With r2SCAN+rVV10//rev-vdW-DF2, we obtain for adsorbed HCHO on Ir(111) (cyclopentadienyl precoverage 1.9 nm⁻²) (1.61 nm² surface supercell) (remark: the same calculation in rev-vdW-DF2 missed its lab check on clean surfaces; the layer has a lower arrangement that the search missed) an adsorption energy E_ads (negative = bound) of -1.28 eV.
With ωB97M-V//r2SCAN+rVV10, we obtain for PH3 adsorbed on bare tetragonal SrTiO3(001), SrO-ended (coverage 0.83 per nm², intact) (remark: not checked against measurements; the real surface's reconstruction is left out) an adsorption energy (negative if bound) of -0.40 eV.
With r2SCAN+rVV10//rev-vdW-DF2, we obtain for Rh(hfac)(CO)2 adsorbed on Rh(111) precovered with 15.9 Zn per nm² (1.57 nm² cell, hfac: hexafluoroacetylacetonate) (remark: the same calculation in rev-vdW-DF2 missed its lab check on clean surfaces; the slab's lower magnetic state isn't used) an adsorption energy E_ads (negative = bound) of -1.57 eV and a shift in adsorption energy vs. the clean surface (positive if weaker) of 2.69 eV.
With RPBE//rev-vdW-DF2, we obtain for RuCl₃ adsorbate on RuSi(110) in the CsCl structure, terminated by both Ru and Si, carrying 14.4 preadsorbed Si per nm² (0.97 nm² surface supercell) (remark: the same calculation in rev-vdW-DF2 missed its lab check on clean surfaces; the surface itself rearranges; the layer rearranges into a higher form than its reference, and a lower one may exist; an adsorbed state may be short-lived) an adsorption energy E_ads (negative = bound) of -3.97 eV and a shift in adsorption energy vs. the clean surface (positive if weaker) of -1.19 eV.
With rev-vdW-DF2, we obtain for HCl adsorbed on Si-terminated IrSi(011) (axes b < a < c) precovered with 5.1 OH per nm² (1.57 nm² surface supercell) (remark: this method missed its lab check on clean surfaces) an adsorption energy E_ads (negative = bound) of -0.45 eV and a shift in adsorption energy vs. the clean surface (positive if weaker) of -0.11 eV.
Calculations on SiMe3(NMe2) adsorbed on β-Si3N4(10-10) with 4.5 NH2 and 4.5 NH per nm² (coverage 0.76 per nm², intact) with RPBE-D3//r2SCAN+rVV10 (remark: not checked against measurements) yield an adsorption energy (negative if bound) of -0.76 eV.
With r2SCAN+rVV10, we obtain for GaEt3 adsorbed on Ge(100)-(2×1), with one Cl on each dimer atom (molecular adsorption, coverage 0.78 nm⁻²) (remark: not checked against measurements; at best metastable, as a reacted form is lower in r2SCAN+rVV10) an adsorption energy (negative if bound) of -0.54 eV.
With rev-vdW-DF2//r2SCAN+rVV10, we obtain for SiH₂I₂ on pristine cubic (bixbyite) In₂O₃(111) (molecular adsorption, coverage 0.56 nm⁻²) (remark: not checked against measurements; at best metastable, as a reacted form is lower in r2SCAN+rVV10) an adsorption energy (negative if bound) of -0.78 eV.
Calculations on SiH3(NEt2) adsorbed on bare monoclinic ZrO2(-111) (molecular adsorption, coverage 0.75 nm⁻²) with ωB97M-V//r2SCAN+rVV10 (remark: not checked against measurements) yield an adsorption energy (negative if bound) of -1.89 eV.
With HSE06-D3//r2SCAN+rVV10, we obtain for GeH₄ on aminated m-HfO₂(001) with 3.8 nm⁻² of bridging NH₂ and 3.8 nm⁻² of bridging OH (molecular adsorption, coverage 0.95 nm⁻²) (remark: not checked against measurements; the surface is metastable, as it has a lower form) an adsorption energy (negative if bound) of -0.42 eV.
With HSE06-D3//r2SCAN+rVV10, we obtain for XeF2 adsorbed on bare bixbyite Y2O3(111) (coverage 0.52 per nm², intact) (remark: not checked against measurements; at best metastable, as a reacted form is lower in r2SCAN+rVV10) an adsorption energy (negative if bound) of -0.48 eV.
With RPBE//rev-vdW-DF2, we obtain for NiCp(NO) adsorbed on Al/Ni-terminated NiAl(110) precovered with 3.0 (Cp) per nm² (1.64 nm² surface supercell) (remark: the same calculation in rev-vdW-DF2 missed its lab check on clean surfaces) an adsorption energy E_ads (negative = bound) of 0.47 eV.
Calculations on ruthenocene on a pristine RuAl(110) surface (molecular adsorption, coverage 1.00 nm⁻²) with rev-vdW-DF2 (remark: the same calculation in r2SCAN+rVV10 missed its lab check; partly dissociated, with a bond stretched by over 18%; at best metastable, as a reacted form is lower in r2SCAN+rVV10) yield an adsorption energy (negative if bound) of -1.56 eV.
Calculations on CF₂ adsorbed on AlN(101̄0) with one OH on each top Al and one H on each top N (molecular adsorption, coverage 1.08 nm⁻²) with RPBE-D3//r2SCAN+rVV10 (remark: not checked against measurements; the surface is metastable, as it has a lower form; at best metastable, as a reacted form is lower in r2SCAN+rVV10) yield an adsorption energy (negative if bound) of -0.18 eV.
Calculations on SiCl₄ on the N(CH₃)₂-modified Mo₃Si(110) slab (silicon termination, initial N(CH₃)₂ surface density 3.7 per nm²) (1.35 nm² surface supercell) with RPBE//rev-vdW-DF2 (remark: the same calculation in rev-vdW-DF2 missed its lab check on clean surfaces; the search may have missed a lower arrangement of the layer) yield an adsorption energy E_ads (negative = bound) of 0.18 eV and a shift in adsorption energy vs. the clean surface (positive if weaker) of -0.12 eV.
With r2SCAN+rVV10 in VASP, we obtain for CH₄ adsorbed on GaN(0001), F-terminated at θ = 3/4 with respect to top Ga (molecular adsorption, coverage 0.95 nm⁻²) (remark: not checked against measurements; the slab has an unscreened polarization field; a bond of the surface opens) an adsorption energy (negative if bound) of -0.29 eV.
With ωB97M-V//r2SCAN+rVV10, we obtain for C₂H₄ adsorbed on Si₀.₅Ge₀.₅(100) with OH on the Si and H on the Ge of each dimer, on alternate sides of the row (molecular adsorption, coverage 0.82 nm⁻²) (remark: not checked against measurements; one random arrangement of the alloy; at best metastable, as a reacted form is lower in r2SCAN+rVV10) an adsorption energy (negative if bound) of -0.32 eV.
With r2SCAN+rVV10, we obtain for B₂H₆/Pd(111), clean surface (molecular adsorption, coverage 0.95 nm⁻²) (remark: this method missed its lab check; at best metastable, as a reacted form is lower in r2SCAN+rVV10) an adsorption energy (negative if bound) of -0.91 eV.
Calculations on OH adsorbed on Pt(111), with a quarter layer of O in fcc hollows (2×2) (coverage 0.94 per nm², intact) with RPBE (remark: not checked against measurements) yield an adsorption energy (negative if bound) of -1.83 eV.
Calculations on AlMe2(OiPr) adsorbed on hydroxylated wurtzite ZnO(0001), with 5.6 bridging OH per nm² (molecular adsorption, coverage 0.92 nm⁻²) with ωB97M-V//r2SCAN+rVV10 (remark: not checked against measurements; the slab has an unscreened polarization field; counts from the monomer, though the vapour can be largely dimers; a bond of the surface opens) yield an adsorption energy (negative if bound) of -3.01 eV.
Calculations on Cu(dmap)2 adsorbed on Al/Cu-terminated η2-CuAl(001) (axes b < c < a) (dmap: 1-dimethylamino-2-propoxide) with rev-vdW-DF2 (remark: this method missed its lab check) yield an adsorption energy E_ads (negative = bound) of -5.00 eV and a ΔE_form, energy zero set by solid Cu and CH₄, H₂O, NH₃ and H₂ gases of 5.53 eV.
Calculations on vtms adsorbed on Al/Cu-terminated θ-CuAl2(101) (vtms: vinyltrimethylsilane, SiC5H12) with optB88-vdW//rev-vdW-DF2 (remark: the same calculation in rev-vdW-DF2 missed its lab check) yield an adsorption energy E_ads (negative = bound) of -0.98 eV and a formation energy (gas-phase references: CH₄, SiH₄, H₂) of 2.10 eV.
Calculations on ZnEt2 adsorbed on chlorinated α-Al2O3(0001), with 5.1 terminal Cl and 5.1 bridging OH per nm² (coverage 0.73 per nm², intact) with rev-vdW-DF2//r2SCAN+rVV10 (remark: not checked against measurements) yield an adsorption energy (negative if bound) of -0.29 eV.
With rev-vdW-DF2, we obtain for adsorbed H₂O on Ru(101̄5) bearing 1.2 preadsorbed 2,3-dimethylbutadiene (dmbd) molecules per nm² (1.69 nm² cell, dmbd: 2,3-dimethylbutadiene) (remark: this method missed its lab check on clean surfaces) an adsorption energy E_ads (negative = bound) of -0.81 eV.
With r2SCAN+rVV10, we obtain for NO on the α-cristobalite SiO₂(101) facet with 4.9 F atoms per nm² (molecular adsorption, coverage 0.61 nm⁻²) (remark: not checked against measurements) an adsorption energy (negative if bound) of -0.18 eV.
Calculations on SiH₃CH₃ on the CH₃O-modified TaSi₂(101̄2) slab (silicon termination, initial CH₃O surface density 7.9 per nm²) (1.53 nm² surface supercell) with rev-vdW-DF2 (remark: this method missed its lab check on clean surfaces; the surface itself rearranges; the layer rearranges into a lower form than its reference; an adsorbed state may be short-lived; it may split as it lands; the layer has a lower arrangement that the search missed; the search may have missed a lower arrangement of the layer; may include a further rebuilding of the surface) yield an adsorption energy E_ads (negative = bound) of -0.26 eV.
Calculations on AlH₂F adspecies on the Al termination of Ni₂Al₃(101̄1) with r2SCAN+rVV10//rev-vdW-DF2 (remark: the same calculation in rev-vdW-DF2 missed its lab check) yield an adsorption energy E_ads (negative = bound) of -2.52 eV and a ΔE_f (vs. Al(s), HF(g), H₂(g)) of -2.85 eV.
With RPBE-D3//r2SCAN+rVV10, we obtain for CO adsorbate on a bare m-WO₃(001) slab (molecular adsorption, coverage 0.92 nm⁻²) an adsorption energy (negative if bound) of -0.40 eV.
With rev-vdW-DF2//r2SCAN+rVV10, we obtain for SiH₃(NiPr₂) on an unsupported h-BN monolayer (molecular adsorption, coverage 0.74 nm⁻²) (remark: not checked against measurements) an adsorption energy (negative if bound) of -0.49 eV.
Calculations on Mo(PhMe)2 adsorbed on Mo(110) precovered with 9.1 H per nm² (1.75 nm² surface supercell) with r2SCAN+rVV10//rev-vdW-DF2 (remark: the same calculation in rev-vdW-DF2 missed its lab check on clean surfaces) yield an adsorption energy E_ads (negative = bound) of -1.98 eV and a shift in adsorption energy vs. the clean surface (positive if weaker) of 0.36 eV.
With r2SCAN+rVV10//rev-vdW-DF2, we obtain for Si₃H₈ adsorbed on Si-terminated MnP-type RhSi(011) (axes b < a < c) precovered with 8.8 Cl per nm² (1.58 nm² surface supercell) (remark: the same calculation in rev-vdW-DF2 missed its lab check on clean surfaces) an adsorption energy E_ads (negative = bound) of -0.83 eV.
With r2SCAN+rVV10, we obtain for NH₂ on TiN(111) capped by 1 ML F in the N lattice sites of the next layer (molecular adsorption, coverage 1.08 nm⁻²) (remark: not checked against measurements; an idealized termination; a bond of the surface opens) an adsorption energy (negative if bound) of -2.08 eV.